Simulation summary

- Ga2AlP3 [I-4m2], (100) surface, 7.7 Å film: PET-OMAD-S+D3(BJ) (machine-learned potential) specific surface energy 1.22 J/m2